Crystal; Case; Functional; Remark; Si-H bond length (min) [angstrom]; Maximum Si–H bond length [angstrom]; Bonded Si–N distance [angstrom]; Length of the Si-O bond to the substrate [angstrom]; Length of the Si-Hf bond to the substrate [angstrom]; Height z (z = 0 at the top heavy atom of the adsorbate-free surface) [angstrom]
bare monoclinic HfO2(001); Si atom (bonded to 3 H and N, and to O and Hf of the surface) of intact adsorbed trisilylamine, coverage 0.95 per nm²; r²SCAN+rVV10; "the surface is metastable, as it has a lower form; at best metastable, as a reacted form is lower; a bond of the surface opens"; 1.57; 1.63; 1.70; 1.66; 2.94; 0.9